- 2H-MoS2 (P63/mmc) with O on 2.08% of the S sites (7.7×10²⁰ cm⁻³), bulk layered crystal, periodic array of neutral dopants, at the undoped r2SCAN+rVV10 lattice, no spin-orbit coupling: TASK on r²SCAN+rVV10 geometries (remark: not checked against measurements) host-core-aligned shift of the valence band maximum (VBM) with doping 0.022 eV, spectral weight retained by the valence band edge 98 %, projection of the VBM state onto O 1.0 %, dopant-induced CB edge shift (host-core reference) 0.030 eV, remaining spectral weight at the bottom of the conduction band 97 %, fraction of the conduction band edge state on oxygen 0.4 %
- Si₃N₄ layer on the (001) surface of silicon, N atom (bonded to 3 Si at 1.76 to 1.86 Å; 5.2 Å from the defect's centre; 0.1 Å into the amorphous Si3N4 from the interface) at interstitial H (charge +1; 0.4 Å into the Si from the interface) in a stack: HSE (remark: one small model of the interface) IAO partial charge on N in the ground state -1.05 e
- Sr-for-Hf substitution at a (011)-plane 90° domain wall with head-to-tail polarization in the Pca2_1 phase of HfO₂, twin operation: (a,c,b) (b↔c), charge: -2, defect coordinates (nonpolar parent cell): (0, 0, 0), wall area/defect: 74 Å²: r²SCAN on r²SCAN+rVV10 geometries (remark: not checked against measurements; the periodic cell distorts the wall's potential step; uncorrected for its images' field, which can attract the wall) magnitude of the defect energy difference between the two domains 0.000 eV
- amorphous ternary oxide containing indium and zinc in a mole ratio of 1 to 2, O atom (neighbours Zn at 1.93 Å (which has 4 O), In at 2.05 Å (5 O), In at 2.13 Å (6 O); 3.23 Å from the defect) at an O vacancy (charge +2; the missing O was bonded to 3 Zn; nearest metals Zn at 2.1 Å, Zn at 2.2 Å, Zn at 2.8 Å, Zn at 2.8 Å and Zn at 3.2 Å): HSE06 on r²SCAN geometries (remark: such values missed their lab check; a learned potential made the glass) ¹⁷O C_Q 3.44 MHz, EFG asymmetry parameter η 0.54